Calculated properties

compound & system & functional & remark & result \\
\hline
amorphous SiO2 with 4.1 OH per nm² & reaction O-H* + Ru(tmm)(CO)3 → O-Ru(CO)3(tmm·H)* (Ru(tmm)(CO)3 = tricarbonyl(trimethylenemethane)ruthenium) at a full inhibitor layer of tris(dimethylamino)(methyl)silane (bound by SiMe(NMe2)3 + H* → SiC5H15N2* + C2H7N; 1.4 per nm²), 1.45 nm² cell & r2SCAN+rVV10 & not checked against measurements; from a constrained structure, not a true saddle; one patch of a glass that a learned potential made; the slab has a lower form & ΔE‡ relative to the separated reactants 0.87 eV; transition-state energy relative to the adsorbed state 1.50 eV; ΔE$_{TS}$, inhibited minus uninhibited surface, each at its best site 0.70 eV \\
pristine W(110) & reaction [C2H6N]* + Ru(EtCp)2 → EtCp* + [C2H6N]Ru(EtCp) (Ru(EtCp)2 = bis(ethylcyclopentadienyl)ruthenium) at a full inhibitor layer of bis(dimethylamino)dimethylsilane (bound by SiMe2(NMe2)2 → SiC4H12N* + C2H6N*; 1.3 per nm²), slab cell with a surface area of 1.48 nm² & r2SCAN+rVV10 & not checked against measurements; from a constrained structure, not a true saddle & ΔE‡ relative to the separated reactants 4.13 eV; transition-state energy relative to the adsorbed state 4.90 eV \\